Simulation summary

| crystal | space group | functional | result |
|---|---|---|---|
| Nb6W2Mo | C2/m | r²SCAN | real part of the dielectric function at 633 nm -4.0; imaginary part of the dielectric constant at a wavelength of 633 nm 25 |
| ScMgPd4In2 | R-3m | r²SCAN | per-atom electron population of the occupied Sc(3d) states 1.7; centre of gravity of the occupied Sc 3d states with respect to the Fermi energy -2.72 eV; per-atom electron population of the occupied Pd(4d) states 9.4; centre of gravity of the occupied Pd 4d states with respect to the Fermi energy -3.33 eV; per-atom electron population of the occupied In(5s) states 1.2; centre of gravity of the occupied In 5s states with respect to the Fermi energy -6.35 eV |